Simulation summary

With RPBE on rescaled rev-vdW-DF2 geometries, we obtain for a single Ag-for-Si substitution 3.0 Å under the mixed Co–Si termination of CoSi(100) (remark: the same calculation in rev-vdW-DF2 missed its lab check on pure metals) an energy of the impurity at this site relative to the same kind of site 4.4 Å deep (negative means more stable here) of -0.04 eV.